First-principles data

formula & space group & case & theory & remark & result \\
\hline
MgRh$_2$Si & Fm$\bar{3}$m, cubic & - & MACE-MPA-0 (machine-learned potential) & - & volume 13.6 A^3/atom \\
Rh4CuAg4 & Imm2 & - & DFT-PBEsol & - & E$_f$ 0.27 eV/atom \\
Ba$_3$Mg$_3$In$_2$Ga & P$\bar{6}$2m, hexagonal & - & vdW-DF-cx & - & mean density of states in a window of roughly ±0.4 eV centred on E$_F$ 0.826 states/eV per atom \\
ZrTiPd$_{14}$ & P4/mmm, tetragonal & neutral vacant Pd site (site 2 of 5), 32 atoms per supercell, pure elements as reference & r²SCAN-L & doubtful: it includes the strain energy of another functional's geometry & E$_f$ 0.97 eV \\
Ti$_4$C$_2$PSe (11$\bar{2}$0) surface & P$\bar{6}$m2, hexagonal & 6.4 Å thick film & DFT-HSE06 & - & mean density of states in a window of roughly ±0.2 eV centred on E$_F$ 0.339 states/eV per atom \\
MgZr2Pt & - & (110) film, about 12 Å thick, with In for the outermost Mg & DFT-HSE06 & - & mean density of states in a window of roughly ±0.2 eV centred on E$_F$ 0.496 states/eV per atom \\
Hf$_3$Rh$_2$PdGaAl$_2$ (010) surface & Amm2, orthorhombic & 12.4 Å thick film & DFT-HSE06 & doubtful: it includes the strain energy of another functional's geometry & surface formation energy 2.38 J/m2 \\
Sc$_3$ZnAl$_3$Ge$_2$ (10$\bar{1}$0) surface & P$\bar{6}$2m, hexagonal & 17.6 Å thick film & DFT-PBEsol & - & workfunction 3.45 eV \\